Q: What does transition-state theory on r2SCAN+rVV10 (no better than guessing on published processes) give for the initial uptake of MoCl5 with no inhibitor on bare Mo(110) versus amorphous SiO2 with 4.1 Si-CH3 per nm² (precursor at 10 Pa) (remark: this method missed its lab check on sticking probabilities; first steps on ideal surfaces, not a film's selectivity; one patch of a glass that a learned potential made; the limits are for a further step that takes 1 s or no time; the slab may have a lower form; this approach missed its lab check on selectivity; uptake on Mo(110) may be too high)?
A: The lower limit of log10 of the uptake rate on Mo(110) over that on methylated SiO2 (250 °C) is 18.3, the lower limit of log10 of the uptake rate on Mo(110) over that on methylated SiO2 (400 °C) is 15.4, the lower limit of log10 of the uptake rate on Mo(110) over that on methylated SiO2 (550 °C) is 13.5, the upper limit of log10 of the uptake rate on Mo(110) over that on methylated SiO2 (250 °C) is 21.9, the upper limit of log10 of the uptake rate on Mo(110) over that on methylated SiO2 (400 °C) is 18.2 and the upper limit of log10 of the uptake rate on Mo(110) over that on methylated SiO2 (550 °C) is 15.8.